Simulation summary

[DFT-r2SCAN] triclinic Na2LiInBr2Cl4 (space group P1, #1), +0.8% uniaxial strain along [100]: lattice constant a = 6.768 Å, lattice constant b = 6.733 Å, lattice constant c = 7.673 Å, density = 2.926 g/cm³, mean distance to the nearest neighbour = 2.597 Å, shortest distance from Br to its first shell of neighbours = 2.635 Å
[DFT-r2SCAN] orthorhombic palladium diantimonide (space group Pnnm, #58): lattice constant a = 5.357 Å, lattice constant b = 6.580 Å, lattice constant c = 4.073 Å, density = 8.094 g/cm³, mean distance to the nearest neighbour = 2.662 Å [experiment: PdSb2 (pyrite, Pa-3): density = 8.625 g/cm³ (298 K)]
[DFT-r2SCAN] Lu3HfPd4 (space group Cm), -0.8% uniaxial strain along [001]: lattice constant a = 7.056 Å, lattice constant b = 9.038 Å, lattice constant c = 5.330 Å, density = 11.66 g/cm³, mean distance to the nearest neighbour = 2.758 Å, shortest distance from Lu to its first shell of neighbours = 2.750 Å
[DFT-r2SCAN] Cu2HgGeS2Te2 (space group C2), +2% biaxial strain in the (010) plane: lattice constant a = 12.77 Å, lattice constant b = 5.697 Å, lattice constant c = 5.963 Å, density = 6.133 g/cm³, mean distance to the nearest neighbour = 2.416 Å, shortest distance from Te to its first shell of neighbours = 2.609 Å